DFT results

When Cr3MnAl2 (space group P4mm) is calculated with r²SCAN, the Bader partial charge averaged over Cr sites is -0.15 e, the Bader partial charge averaged over Mn sites is -0.36 e and the Bader partial charge averaged over Al sites is 0.40 e.

When C28H20Cl8N4O10 (space group P-1, triclinic) is calculated with r²SCAN+rVV10, the theoretical band gap is 1.80 eV.

When BaAuInGe2 (space group I4mm) is calculated with r²SCAN, the mean atoms-in-molecules (AIM) basin volume for Ba is 26.8 Å³, the mean atoms-in-molecules (AIM) basin volume for Au is 26.7 Å³, the mean atoms-in-molecules (AIM) basin volume for In is 24.1 Å³ and the mean atoms-in-molecules (AIM) basin volume for Ge is 22.8 Å³.

When HfAuZn3 (space group Pnma, orthorhombic) is calculated with r²SCAN, the electronic density of states at the Fermi level N(E_F) is 0.38 per eV per atom.